Relaxed structures from a DFT study of interstitial C in ZrO2 (P21/c)

They can include metastable forms and reference structures, such as a clean host or a free molecule. Learned potentials proposed many of the starting structures, and made any amorphous part.

A periodic cell (CO96Zr48, charge +3, net moment 1 μB), relaxed in HSE06:
145
Lattice="-4.2917 -10.4497 -5.2508 4.2917 -10.4497 5.2508 -11.1685 5.2249 5.2802" pbc="T T T"
Zr -3.393 -10.226 -3.737
O -4.946 -9.108 -2.743
O -4.496 -11.792 -2.487
O -4.517 -6.572 -2.498
O -2.591 -9.531 -1.878
O -2.606 -14.719 -1.778
O -7.755 -9.519 -1.834
O -2.594 -4.332 -1.835
Zr -6.082 -10.669 -1.519
Zr -5.955 -5.451 -1.532
Zr -3.828 -13.234 -1.144
Zr -8.968 -8.052 -1.079
Zr -3.797 -8.098 -1.095
O -7.239 -12.173 -0.758
O -2.126 -6.953 -0.753
O -7.309 -6.773 -0.77
O -2.143 -17.346 -0.747
O -2.093 -12.101 -0.662
O -12.44 -6.923 -0.743
O -0.183 -14.366 -0.168
O -5.364 -3.96 -0.156
O -0.247 -19.605 -0.121
O -5.292 -14.434 -0.097
O -10.518 -9.172 -0.115
O -5.396 -9.177 -0.11
O -0.205 -9.176 -0.119
O -0.227 -3.955 -0.114
O -10.561 -3.933 -0.077
O -10.095 -6.485 0.129
O -4.916 -6.504 0.108
O -4.912 -11.737 0.156
O -8.131 -3.64 0.644
O -3.002 -8.899 0.752
O -8.177 -8.729 0.762
O -13.359 -3.538 0.793
O -3.035 -3.527 0.77
O -2.995 -13.945 0.899
Zr -1.023 -12.859 0.992
Zr -1.357 -18.058 1.098
Zr -6.504 -12.858 1.136
Zr -11.657 -7.623 1.121
Zr -6.512 -7.562 1.097
Zr -1.34 -7.646 1.11
Zr -6.504 -2.387 1.125
Zr -1.343 -2.394 1.095
Zr -11.682 -2.419 1.162
Zr -4.392 -15.635 1.497
Zr 0.979 -15.472 1.508
Zr -9.397 -10.225 1.507
Zr -4.367 -10.2 1.521
Zr 0.957 -10.184 1.534
Zr -9.396 -5.01 1.539
Zr -4.236 -5.003 1.524
Zr 0.903 -5.007 1.539
Zr -4.241 0.217 1.55
O -7.707 -11.37 1.846
O -2.596 -16.509 1.893
O -12.874 -6.166 1.902
O -7.717 -6.15 1.889
O -2.558 -6.169 1.853
O -2.541 -0.906 1.859
O -7.753 -0.999 1.953
C -3.29 -13.296 2.058
O -2.767 -12.04 2.07
O -0.569 -14.334 2.456
O -10.95 -9.113 2.503
O -5.813 -9.085 2.49
O -0.668 -9.134 2.512
O -10.958 -3.896 2.533
O -5.792 -3.888 2.503
O -0.654 -3.877 2.512
O -5.807 1.346 2.514
O -5.769 -14.386 2.577
O -0.26 -11.758 2.697
O -5.358 -6.564 2.746
O -5.346 -17.002 2.759
O -10.509 -11.787 2.767
O -5.432 -11.745 2.797
O -10.508 -6.561 2.75
O -0.216 -6.576 2.77
O -10.525 -1.349 2.804
O -5.354 -1.336 2.761
O -3.201 -14.15 3.111
O -3.439 -9.598 3.308
O -8.621 -14.754 3.419
O -8.607 -9.518 3.373
O 1.697 -9.524 3.408
O -8.588 -4.263 3.383
O -3.455 -4.317 3.4
O -8.604 0.94 3.403
Zr -12.074 -10.673 3.74
Zr -1.793 -5.468 3.711
Zr -12.066 -5.422 3.728
Zr -6.902 -5.433 3.74
Zr -6.958 -15.893 3.767
Zr -6.979 -10.665 3.761
Zr -1.762 -10.679 3.824
Zr -12.073 -0.237 3.795
Zr -6.927 -0.233 3.755
Zr 0.513 -13.289 4.147
Zr -4.681 -8.082 4.137
Zr 0.485 -8.073 4.147
Zr -9.756 -8.038 4.103
Zr -9.841 -13.284 4.167
Zr -9.809 -2.826 4.183
Zr -4.664 -2.837 4.16
Zr -9.833 2.381 4.179
Zr -4.79 -13.167 4.267
O -8.153 -12.136 4.517
O 2.17 -12.14 4.472
O -2.986 -6.969 4.466
O -8.093 -6.918 4.487
O -8.144 -1.662 4.553
O -3.082 -11.985 4.651
O -6.237 -9.193 5.134
O -1.086 -9.222 5.139
O -6.218 -3.952 5.147
O -10.962 -11.701 5.402
O -5.825 -11.741 5.435
O -0.642 -11.75 5.381
O -0.692 -6.55 5.381
O -10.825 -6.461 5.359
O -5.76 -6.515 5.386
O -10.958 -1.273 5.436
O -5.776 -1.276 5.386
O -10.955 3.96 5.402
O -3.888 -8.831 5.989
O -9.041 -8.749 6.03
O -3.865 -3.558 6.036
O 1.23 -8.719 6.052
O -9.026 -3.518 6.055
O -9.058 1.681 6.062
Zr -2.27 -7.674 6.365
Zr -7.335 -7.615 6.376
Zr -7.338 -2.377 6.385
Zr -5.118 -10.246 6.829
Zr -5.106 -5.013 6.789
O -3.4 -6.161 7.122
O -8.554 -6.145 7.134
O -8.563 -11.389 7.16
O -8.574 -0.914 7.166
O -6.67 -9.121 7.78
O -6.663 -3.889 7.777
O -6.212 -6.571 8.021
Zr -7.766 -5.448 9.004

A periodic cell (CO96Zr48, charge +4), relaxed in HSE06:
145
Lattice="-4.2917 -10.4497 -5.2508 4.2917 -10.4497 5.2508 -11.1685 5.2249 5.2802" pbc="T T T"
Zr -3.389 -10.241 -3.687
O -4.959 -9.11 -2.725
O -4.499 -11.78 -2.487
O -4.5 -6.567 -2.493
O -2.632 -14.781 -1.832
O -7.782 -9.578 -1.811
O -2.618 -9.566 -1.836
O -2.633 -4.335 -1.85
Zr -6.05 -10.656 -1.507
Zr -6.074 -5.442 -1.492
Zr -3.802 -13.254 -1.103
Zr -8.932 -8.106 -1.071
Zr -3.841 -8.069 -1.087
O -2.103 -17.407 -0.776
O -7.234 -12.166 -0.784
O -2.06 -12.165 -0.803
O -7.254 -6.959 -0.78
O -2.117 -6.971 -0.794
O -12.624 -6.736 -0.844
O -0.238 -19.647 -0.11
O -5.359 -14.38 -0.114
O -0.25 -14.432 -0.112
O -10.574 -9.156 -0.087
O -5.391 -9.173 -0.097
O -0.195 -9.206 -0.117
O -0.293 -4.069 -0.074
O -5.396 -3.952 -0.112
O -10.478 -3.944 -0.123
O -4.899 -11.7 0.125
O -10.155 -6.511 0.087
O -4.929 -6.498 0.139
O -3.026 -13.923 0.791
O -8.225 -8.723 0.83
O -3.043 -8.744 0.787
O -13.384 -3.492 0.824
O -8.198 -3.468 0.821
O -3.07 -3.514 0.806
Zr -1.368 -18.087 1.133
Zr -6.443 -12.8 1.082
Zr -1.312 -12.819 1.108
Zr -6.485 -7.625 1.123
Zr -1.346 -7.633 1.114
Zr -11.653 -2.404 1.108
Zr -6.479 -2.379 1.121
Zr -11.601 -7.659 1.217
Zr -1.389 -2.389 1.159
Zr -4.16 -15.432 1.468
Zr -4.224 -10.22 1.544
Zr 0.944 -10.236 1.507
Zr -9.38 -4.974 1.547
Zr -4.25 -5.015 1.538
Zr -4.264 0.228 1.536
Zr 0.851 -15.469 1.552
Zr -9.383 -10.246 1.552
Zr 0.871 -5.071 1.58
O -2.495 -16.539 1.82
O -7.666 -11.325 1.822
O -2.507 -11.337 1.85
O -12.837 -6.147 1.824
O -7.69 -6.101 1.823
O -2.545 -0.887 1.85
O -2.534 -6.129 1.855
O -7.698 -0.87 1.856
O -5.78 -14.322 2.499
O -0.677 -14.319 2.523
O -10.983 -9.093 2.545
O -5.807 -9.12 2.531
O -0.605 -9.111 2.494
O -10.964 -3.867 2.51
O -5.808 -3.873 2.504
O -0.662 -3.874 2.525
O -5.825 1.355 2.528
O -5.239 -17.041 2.729
O -5.342 -11.791 2.748
O -0.149 -11.782 2.743
O -10.539 -11.752 2.784
O -10.508 -6.575 2.751
O -5.374 -6.573 2.776
O -0.208 -6.56 2.76
O -10.531 -1.312 2.769
O -5.364 -1.327 2.758
O -3.524 -14.806 3.443
O 1.677 -9.555 3.431
O -3.449 -9.528 3.428
O -8.639 -4.324 3.42
O -3.495 -4.321 3.449
O -8.659 -9.6 3.461
O -8.649 0.913 3.458
Zr -6.527 -15.819 3.662
O -8.698 -15.137 3.723
Zr -6.92 -10.682 3.718
Zr -1.731 -10.653 3.721
Zr -12.07 -5.432 3.749
Zr -6.94 -5.437 3.7
Zr -1.781 -5.42 3.74
Zr -12.154 -0.296 3.735
Zr -6.925 -0.214 3.75
Zr -12.121 -10.67 3.768
Zr -4.661 -2.787 4.119
Zr 0.454 -13.293 4.164
Zr -9.921 -13.163 4.246
Zr -4.611 -13.213 4.177
Zr -9.875 -8.08 4.155
Zr -4.659 -8.067 4.16
Zr 0.455 -8.03 4.17
Zr -9.832 -2.818 4.18
Zr -9.981 2.143 4.299
O -8.094 -12.301 4.382
O -8.14 -6.969 4.423
O 2.178 -12.175 4.486
O -2.935 -12.141 4.473
O -2.994 -6.899 4.509
O -8.123 -1.702 4.497
O -6.247 -9.186 5.142
O -1.098 -9.153 5.136
O -6.216 -3.935 5.087
O -10.943 -11.752 5.397
O -5.809 -11.703 5.381
O -0.623 -11.703 5.378
O -10.886 -6.505 5.403
O -5.817 -6.488 5.436
O -0.63 -6.48 5.365
O -10.943 -1.323 5.412
O -5.781 -1.262 5.391
O -10.957 3.892 5.426
O -9.118 -8.748 6.042
O -3.925 -8.706 6.075
O 1.23 -8.731 6.06
O -9.007 -3.556 6.063
O -3.891 -3.474 6.089
O -9.047 1.681 6.053
Zr -7.446 -7.722 6.228
Zr -2.205 -7.609 6.35
Zr -7.349 -2.37 6.373
Zr -5.103 -4.932 6.575
Zr -5.105 -10.223 6.799
O -8.562 -11.34 7.065
O -8.573 -0.924 7.131
O -8.304 -6.125 7.184
O -3.332 -6.04 7.164
O -6.687 -8.982 7.799
O -6.487 -3.854 7.762
O -5.761 -6.341 8.348
C -4.753 -5.909 9.019
Zr -7.897 -5.42 9.089

A periodic cell (CO96Zr48, charge +2), relaxed in HSE06:
145
Lattice="-4.2917 -10.4497 -5.2508 4.2917 -10.4497 5.2508 -11.1685 5.2249 5.2802" pbc="T T T"
Zr -3.333 -10.285 -3.874
O -4.955 -9.136 -2.761
O -4.511 -11.816 -2.473
O -4.489 -6.579 -2.5
O -2.616 -14.765 -1.864
O -2.602 -9.565 -1.893
O -2.623 -4.324 -1.864
O -7.767 -9.576 -1.825
Zr -6.029 -10.673 -1.524
Zr -6.068 -5.457 -1.505
Zr -3.805 -13.268 -1.108
Zr -8.929 -8.106 -1.092
Zr -3.812 -8.11 -1.138
O -2.116 -17.389 -0.78
O -7.242 -12.178 -0.77
O -2.076 -12.158 -0.79
O -7.251 -6.958 -0.783
O -2.106 -6.959 -0.807
O -12.586 -6.601 -0.737
O -0.306 -19.606 -0.125
O -5.362 -14.395 -0.12
O -0.248 -14.425 -0.131
O -10.553 -9.163 -0.11
O -5.374 -9.182 -0.121
O -0.192 -9.203 -0.127
O -10.488 -3.955 -0.12
O -5.415 -3.962 -0.114
O -0.236 -4.046 -0.114
O -4.906 -11.715 0.133
O -10.112 -6.518 0.087
O -4.929 -6.508 0.141
O 0.06 -1.412 0.215
O -3.021 -8.776 0.749
O -3.024 -13.952 0.784
O -8.208 -8.733 0.81
O -3.082 -3.574 0.773
O -8.197 -3.482 0.814
O -13.398 -3.397 0.845
Zr -1.35 -18.105 1.128
Zr -6.461 -12.823 1.095
Zr -1.318 -12.829 1.1
Zr -6.486 -7.623 1.115
Zr -1.341 -7.638 1.101
Zr -11.647 -2.379 1.108
Zr -6.485 -2.388 1.123
Zr -11.604 -7.622 1.165
Zr -1.425 -2.432 1.18
Zr 0.866 -15.476 1.531
Zr -4.182 -15.447 1.488
Zr -9.387 -10.237 1.546
Zr -4.228 -10.226 1.525
Zr 0.953 -10.238 1.513
Zr -9.379 -4.981 1.541
Zr -4.263 -5.035 1.539
Zr 0.897 -5.048 1.538
Zr -4.257 0.215 1.531
O -2.511 -16.564 1.832
O -2.524 -11.359 1.849
O -7.673 -11.332 1.827
O -7.679 -6.104 1.827
O -12.826 -6.161 1.851
O -2.546 -6.158 1.853
O -7.702 -0.882 1.86
O -2.577 -0.928 1.872
O -5.793 -14.344 2.504
O -0.671 -14.337 2.506
O -10.974 -9.082 2.521
O -5.798 -9.117 2.511
O -0.614 -9.124 2.479
O -10.952 -3.852 2.506
O -5.81 -3.887 2.517
O -0.662 -3.916 2.511
O -5.812 1.336 2.51
O -5.266 -17.051 2.729
O -0.173 -11.794 2.739
O -10.504 -6.558 2.744
O -0.2 -6.573 2.746
O -5.349 -11.801 2.75
O -10.52 -11.746 2.787
O -5.375 -6.574 2.798
O -10.517 -1.291 2.778
O -5.369 -1.349 2.77
O -3.498 -14.794 3.43
O -8.642 -9.567 3.437
O 1.686 -9.551 3.402
O -3.45 -9.53 3.404
O -8.627 -4.32 3.417
O -3.476 -4.323 3.434
O -8.616 0.953 3.439
O -8.616 -14.967 3.618
Zr -6.65 -15.868 3.677
Zr -6.918 -10.681 3.717
Zr -1.746 -10.67 3.719
Zr -12.089 -5.427 3.741
Zr -6.93 -5.431 3.732
Zr -1.768 -5.444 3.731
Zr -12.13 -0.263 3.749
Zr -6.922 -0.222 3.747
Zr -12.111 -10.678 3.759
Zr -9.877 -8.072 4.137
Zr 0.445 -13.306 4.153
Zr -9.886 -13.207 4.222
Zr -4.634 -13.246 4.169
Zr -4.655 -8.075 4.16
Zr 0.473 -8.051 4.151
Zr -9.827 -2.821 4.174
Zr -4.662 -2.823 4.154
C -9.265 -16.011 4.321
Zr -9.908 2.274 4.257
O -8.096 -12.231 4.406
O -8.14 -6.952 4.427
O 2.11 -12.162 4.492
O -2.954 -12.145 4.477
O -2.983 -6.922 4.488
O -8.121 -1.703 4.49
O -6.245 -9.188 5.134
O -1.089 -9.174 5.115
O -6.211 -3.96 5.129
O -10.944 -11.743 5.395
O -5.791 -11.702 5.385
O -0.64 -11.721 5.383
O -10.893 -6.51 5.403
O -0.628 -6.492 5.36
O -10.939 -1.321 5.41
O -5.781 -1.269 5.398
O -5.809 -6.508 5.489
O -9.114 -8.753 6.019
O -3.9 -8.742 6.042
O 1.229 -8.747 6.047
O -9.009 -3.559 6.049
O -9.028 1.701 6.029
O -3.899 -3.505 6.112
Zr -7.445 -7.707 6.24
Zr -2.19 -7.621 6.342
Zr -7.331 -2.389 6.38
Zr -5.078 -4.994 6.725
Zr -5.099 -10.209 6.801
O -8.527 -11.295 7.066
O -3.333 -6.103 7.128
O -8.561 -0.925 7.117
O -8.336 -6.14 7.188
O -6.647 -8.929 7.788
O -6.536 -3.827 7.778
O -5.828 -6.211 8.526
Zr -7.863 -5.454 9.113

A periodic cell (CO96Zr48, charge +3, net moment 1 μB), relaxed in HSE06:
145
Lattice="-4.2917 -10.4497 -5.2508 4.2917 -10.4497 5.2508 -11.1685 5.2249 5.2802" pbc="T T T"
Zr -3.4 -10.227 -3.685
O -4.972 -9.111 -2.72
O -4.502 -11.779 -2.505
O -4.499 -6.567 -2.488
O -2.616 -14.738 -1.871
O -7.778 -9.591 -1.804
O -2.63 -9.567 -1.822
O -2.636 -4.339 -1.827
Zr -6.057 -10.674 -1.502
Zr -6.061 -5.442 -1.496
Zr -3.81 -13.247 -1.115
Zr -8.925 -8.119 -1.062
Zr -3.832 -8.064 -1.084
O -2.105 -17.379 -0.778
O -7.264 -12.184 -0.762
O -2.086 -12.149 -0.792
O -7.256 -6.955 -0.777
O -2.114 -6.966 -0.792
O -12.597 -6.59 -0.724
O -0.248 -19.628 -0.108
O -5.354 -14.383 -0.136
O -0.224 -14.409 -0.107
O -10.567 -9.169 -0.079
O -5.393 -9.18 -0.098
O -0.209 -9.175 -0.126
O -10.493 -3.971 -0.142
O -0.269 -3.994 -0.135
O -5.394 -3.949 -0.103
O -4.921 -11.712 0.121
O -10.153 -6.536 0.075
O -4.931 -6.493 0.139
O -3.01 -13.942 0.766
O -8.215 -8.739 0.828
O -3.051 -8.736 0.802
O -8.204 -3.483 0.821
O -3.066 -3.502 0.803
O -13.402 -3.451 0.879
Zr -1.365 -18.088 1.134
Zr -6.488 -12.827 1.089
Zr -1.312 -12.813 1.104
Zr -6.481 -7.622 1.121
Zr -1.342 -7.616 1.107
Zr -11.643 -2.395 1.123
Zr -6.483 -2.384 1.135
Zr -1.383 -2.387 1.122
Zr -11.613 -7.68 1.227
Zr -4.146 -15.435 1.448
Zr -4.234 -10.227 1.536
Zr 0.92 -10.214 1.517
Zr -9.391 -4.993 1.544
Zr -4.251 -5.007 1.543
Zr 0.901 -5.01 1.517
Zr -4.256 0.219 1.539
Zr 0.887 -15.436 1.557
Zr -9.387 -10.247 1.562
O -2.491 -16.54 1.824
O -7.683 -11.34 1.842
O -7.704 -6.122 1.835
O -2.538 -6.121 1.849
O -2.529 -11.35 1.853
O -12.838 -6.142 1.86
O -7.7 -0.882 1.867
O -2.546 -0.896 1.852
O -5.773 -14.35 2.475
O -0.67 -14.312 2.526
O -5.816 -9.125 2.528
O -0.642 -9.096 2.509
O -10.968 -3.883 2.502
O -5.815 -3.881 2.526
O -0.656 -3.87 2.488
O -5.815 1.347 2.529
O -10.97 -9.093 2.555
O -5.21 -17.06 2.708
O -0.193 -6.55 2.741
O -5.358 -11.81 2.751
O -0.181 -11.773 2.752
O -10.549 -11.748 2.795
O -10.499 -6.575 2.763
O -5.372 -6.576 2.757
O -10.514 -1.343 2.763
O -5.371 -1.344 2.781
O -3.514 -14.801 3.429
O -3.467 -9.542 3.424
O 1.698 -9.526 3.411
O -8.642 -4.325 3.42
O -3.49 -4.321 3.446
O -8.622 0.992 3.418
O -8.652 -9.593 3.47
Zr -6.514 -15.865 3.605
Zr -6.916 -10.674 3.735
Zr -1.749 -10.654 3.726
Zr -6.938 -5.444 3.714
Zr -1.767 -5.428 3.725
Zr -12.122 -0.275 3.737
Zr -6.933 -0.21 3.749
O -8.704 -15.019 3.815
Zr -12.127 -10.639 3.765
Zr -12.071 -5.432 3.756
Zr 0.476 -8.039 4.149
Zr -10.001 2.273 4.148
Zr 0.461 -13.28 4.16
Zr -4.617 -13.231 4.176
Zr -9.822 -8.059 4.198
Zr -4.67 -8.07 4.151
Zr -9.826 -2.821 4.175
Zr -4.686 -2.832 4.172
Zr -9.945 -13.117 4.267
O -8.107 -12.272 4.415
O 2.194 -12.17 4.453
O -2.948 -12.144 4.488
O -8.109 -6.954 4.477
O -2.988 -6.901 4.506
O -8.123 -1.691 4.497
C -8.919 -15.954 4.608
O -6.239 -9.174 5.15
O -1.095 -9.158 5.138
O -6.241 -3.969 5.145
O -10.952 -11.72 5.413
O -5.804 -11.71 5.379
O -0.63 -11.707 5.39
O -10.92 -6.485 5.399
O -5.786 -6.491 5.379
O -0.63 -6.479 5.356
O -10.946 -1.275 5.394
O -5.786 -1.274 5.412
O -10.95 3.929 5.386
O -3.908 -8.724 6.048
O -9.056 1.746 5.993
O -9.079 -8.712 6.092
O 1.223 -8.723 6.064
O -9.034 -3.507 6.063
O -3.912 -3.548 6.148
Zr -2.193 -7.634 6.328
Zr -7.375 -7.628 6.359
Zr -7.352 -2.379 6.381
Zr -5.141 -5.068 6.695
Zr -5.106 -10.225 6.784
O -8.555 -11.342 7.078
O -8.506 -6.086 7.103
O -8.556 -0.882 7.111
O -3.357 -6.102 7.228
O -6.712 -9.131 7.777
O -6.503 -3.868 7.807
O -6.183 -6.583 8.029
Zr -7.814 -5.443 9.005

A periodic cell (CO96Zr48, charge +1, net moment 1 μB), relaxed in HSE06:
145
Lattice="-4.2917 -10.4497 -5.2508 4.2917 -10.4497 5.2508 -11.1685 5.2249 5.2802" pbc="T T T"
Zr -3.267 -10.266 -3.824
O -4.954 -9.123 -2.752
O -4.504 -11.805 -2.503
O -4.483 -6.572 -2.505
O -2.609 -14.741 -1.865
O -2.591 -9.576 -1.866
O -7.77 -9.567 -1.814
O -2.637 -4.338 -1.828
Zr -6.032 -10.67 -1.532
Zr -6.052 -5.451 -1.509
Zr -3.815 -13.261 -1.106
Zr -8.941 -8.091 -1.084
Zr -3.803 -8.1 -1.138
O -2.108 -17.379 -0.779
O -7.255 -12.18 -0.764
O -2.1 -6.966 -0.815
O -7.26 -6.941 -0.774
O -12.639 -6.686 -0.772
O -2.113 -12.145 -0.74
C -13.102 -5.412 -0.434
O -0.246 -19.63 -0.145
O -5.37 -14.392 -0.119
O -0.225 -14.404 -0.119
O -10.551 -9.165 -0.106
O -5.378 -9.177 -0.121
O -0.208 -9.18 -0.122
O -5.401 -3.952 -0.106
O -0.26 -3.997 -0.129
O -10.475 -3.921 -0.113
O -4.921 -11.713 0.125
O -10.146 -6.505 0.113
O -4.925 -6.494 0.128
O -3.029 -13.968 0.785
O -3.035 -8.757 0.768
O -8.214 -8.724 0.82
O -8.19 -3.49 0.822
O -3.072 -3.521 0.796
O -13.464 -3.271 0.933
Zr -1.332 -18.101 1.125
Zr -6.487 -12.831 1.103
Zr -1.333 -12.828 1.115
Zr -6.48 -7.613 1.108
Zr -1.343 -7.619 1.098
Zr -11.649 -2.38 1.124
Zr -6.483 -2.384 1.134
Zr -1.377 -2.391 1.129
Zr -11.623 -7.668 1.18
Zr -4.191 -15.452 1.504
Zr 0.901 -15.439 1.536
Zr -4.237 -10.225 1.526
Zr 0.914 -10.216 1.522
Zr -9.393 -4.989 1.548
Zr -4.252 -5.01 1.536
Zr 0.906 -5.01 1.517
Zr -4.251 0.224 1.537
Zr -9.384 -10.235 1.552
O -2.514 -16.575 1.842
O -7.673 -11.322 1.836
O -7.69 -6.114 1.84
O -2.54 -6.13 1.842
O -2.544 -11.359 1.866
O -7.698 -0.884 1.866
O -2.561 -0.909 1.858
O -12.853 -6.272 1.964
O -5.796 -14.342 2.512
O -0.666 -14.328 2.517
O -10.963 -9.095 2.534
O -5.809 -9.115 2.513
O -0.654 -9.099 2.504
O -10.974 -3.888 2.504
O -5.808 -3.882 2.526
O -0.659 -3.892 2.498
O -5.811 1.345 2.517
O -0.198 -6.56 2.749
O -5.286 -17.04 2.752
O -10.526 -11.759 2.789
O -5.353 -11.799 2.752
O -0.203 -11.781 2.755
O -10.482 -6.569 2.772
O -5.366 -6.572 2.76
O -10.51 -1.345 2.77
O -5.37 -1.345 2.784
O -3.484 -14.781 3.43
O -3.469 -9.534 3.414
O 1.683 -9.534 3.411
O -8.636 -4.32 3.427
O -3.485 -4.327 3.448
O -8.619 0.976 3.416
O -8.644 -9.579 3.464
Zr -6.694 -15.843 3.704
O -8.716 -15.027 3.7
Zr -6.91 -10.668 3.736
Zr -1.757 -10.656 3.734
Zr -6.926 -5.437 3.728
Zr -1.764 -5.437 3.73
Zr -12.107 -0.249 3.74
Zr -6.936 -0.213 3.746
Zr -12.11 -10.655 3.761
Zr -12.072 -5.461 3.772
Zr 0.458 -13.284 4.161
Zr -9.899 -13.172 4.238
Zr -4.63 -13.244 4.172
Zr -9.822 -8.055 4.188
Zr -4.667 -8.062 4.155
Zr 0.48 -8.047 4.154
Zr -9.831 -2.826 4.177
Zr -4.675 -2.83 4.181
Zr -9.961 2.323 4.157
O -8.081 -12.253 4.403
O 2.147 -12.158 4.456
O -2.956 -12.136 4.495
O -8.108 -6.941 4.476
O -2.971 -6.922 4.484
O -8.125 -1.695 4.493
O -6.242 -9.161 5.143
O -1.088 -9.165 5.135
O -6.237 -3.961 5.147
O -10.949 -11.712 5.39
O -5.791 -11.687 5.381
O -0.636 -11.711 5.394
O -10.933 -6.494 5.407
O -5.78 -6.484 5.392
O -0.631 -6.484 5.375
O -10.943 -1.283 5.402
O -5.788 -1.265 5.409
O -11.034 3.875 5.4
O -3.905 -8.728 6.045
O -9.047 1.7 5.997
O -9.083 -8.699 6.085
O 1.238 -8.735 6.055
O -9.042 -3.509 6.063
O -3.928 -3.512 6.155
Zr -7.37 -7.613 6.365
Zr -2.196 -7.612 6.352
Zr -7.346 -2.389 6.382
Zr -5.106 -10.214 6.788
Zr -5.124 -5.06 6.761
O -8.508 -11.265 7.061
O -8.537 -6.097 7.104
O -3.36 -6.098 7.147
O -8.554 -0.898 7.118
O -6.695 -9.115 7.776
O -6.57 -3.862 7.789
O -6.235 -6.584 8.013
Zr -7.807 -5.454 9.015

A periodic cell (CO96Zr48), relaxed in HSE06:
145
Lattice="-4.2917 -10.4497 -5.2508 4.2917 -10.4497 5.2508 -11.1685 5.2249 5.2802" pbc="T T T"
Zr -3.384 -10.22 -3.727
O -4.951 -9.102 -2.748
O -4.501 -11.787 -2.491
O -4.494 -6.567 -2.499
O -2.61 -4.297 -1.858
O -2.636 -14.792 -1.829
O -7.76 -9.529 -1.836
O -2.62 -9.543 -1.837
Zr -6.048 -10.655 -1.511
Zr -6.056 -5.441 -1.517
Zr -3.828 -13.287 -1.089
Zr -8.958 -8.057 -1.092
Zr -3.814 -8.05 -1.093
O -2.1 -17.418 -0.818
O -2.141 -12.162 -0.795
O -12.407 -6.94 -0.776
O -7.259 -6.927 -0.768
O -2.109 -6.935 -0.781
O -7.242 -12.129 -0.749
O -0.243 -9.187 -0.154
O -0.214 -19.635 -0.122
O -5.391 -14.405 -0.108
O -0.269 -14.446 -0.125
O -10.538 -9.156 -0.111
O -5.379 -9.166 -0.112
O -10.532 -3.958 -0.107
O -0.229 -3.956 -0.124
O -5.378 -3.947 -0.116
O -4.92 -11.711 0.145
O -10.078 -6.483 0.142
O -4.924 -6.486 0.127
O -3.068 -13.97 0.8
O -8.202 -8.726 0.8
O -3.051 -8.737 0.802
O -13.345 -3.511 0.812
O -3.04 -3.528 0.795
O -8.229 -3.497 0.903
Zr -1.344 -18.07 1.096
Zr -6.478 -12.834 1.135
Zr -1.369 -12.838 1.128
Zr -1.325 -7.653 1.123
Zr -11.663 -7.614 1.112
Zr -6.491 -7.597 1.123
Zr -11.642 -2.391 1.127
Zr -6.486 -2.381 1.113
Zr -1.346 -2.387 1.123
Zr 1.067 -10.284 1.403
Zr -4.251 -15.46 1.536
Zr 0.906 -15.458 1.517
Zr -9.398 -10.215 1.535
Zr -4.253 -10.22 1.541
Zr -9.414 -5.056 1.532
Zr -4.218 -5.012 1.531
Zr 0.903 -4.997 1.528
Zr -4.241 0.224 1.529
O -2.541 -16.584 1.841
O -2.516 -6.133 1.846
O -7.672 -0.867 1.836
O -2.563 -11.357 1.854
O -7.697 -11.338 1.863
O -12.845 -6.105 1.85
O -7.664 -6.091 1.87
O -2.551 -0.913 1.877
O -5.802 -14.333 2.527
O -0.661 -14.348 2.501
O -10.989 -9.123 2.518
O -5.823 -9.114 2.516
O -0.664 -9.122 2.5
O -10.914 -3.864 2.523
O -5.789 -3.861 2.516
O -0.662 -3.885 2.514
O -5.809 1.341 2.512
O -0.186 -6.575 2.743
O -5.361 -17.02 2.762
O -10.513 -11.807 2.767
O -5.368 -11.797 2.786
O -0.223 -11.815 2.752
O -10.55 -6.593 2.751
O -5.296 -6.601 2.753
O -10.521 -1.319 2.785
O -5.349 -1.331 2.757
O -8.637 -14.772 3.429
O -3.483 -14.781 3.45
O -3.484 -9.558 3.434
O 1.71 -9.577 3.372
O -8.631 -9.5 3.418
O -3.47 -4.328 3.432
O -8.648 0.871 3.463
Zr -6.924 -15.887 3.731
Zr -12.103 -10.699 3.736
Zr -6.939 -10.664 3.744
Zr -1.745 -10.667 3.713
Zr -1.758 -5.457 3.739
O -8.781 -4.577 3.655
Zr -6.912 -0.218 3.739
Zr -12.094 -5.454 3.759
Zr -6.795 -5.358 3.759
Zr -12.104 -0.215 3.759
Zr 0.491 -8.11 4.104
Zr -9.835 -13.284 4.174
Zr -4.672 -13.281 4.184
Zr 0.472 -13.269 4.152
Zr -9.955 -8.122 4.157
Zr -4.672 -8.068 4.158
Zr -9.889 -2.759 4.219
Zr -4.624 -2.796 4.165
Zr -9.828 2.393 4.183
O -8.076 -1.807 4.399
O -8.129 -12.153 4.488
O -2.964 -12.179 4.483
O 2.161 -12.141 4.538
O -2.966 -6.942 4.476
O -8.352 -6.78 4.464
C -8.595 -5.414 4.912
O -6.259 -9.166 5.139
O -1.083 -9.18 5.128
O -6.135 -3.873 5.155
O -10.944 -11.735 5.401
O -5.793 -11.711 5.406
O -0.632 -11.714 5.381
O -11.026 -6.565 5.392
O -5.822 -6.507 5.398
O -0.63 -6.496 5.379
O -10.951 -1.263 5.385
O -5.791 -1.226 5.381
O -10.942 3.949 5.412
O -9.05 -8.775 6
O 1.261 -8.765 6.012
O -3.922 -8.723 6.072
O -3.869 -3.5 6.073
O -9.086 1.746 6.08
O -9.184 -3.262 6.175
Zr -7.335 -7.654 6.41
Zr -2.194 -7.613 6.356
Zr -7.353 -2.394 6.365
Zr -5.094 -10.23 6.797
Zr -5.102 -4.989 6.79
O -8.558 -11.356 7.122
O -3.392 -6.114 7.094
O -8.506 -0.817 7.057
O -8.598 -6.34 7.268
O -6.672 -9.096 7.775
O -6.691 -3.9 7.755
O -6.199 -6.567 8.03
Zr -7.784 -5.476 9.03
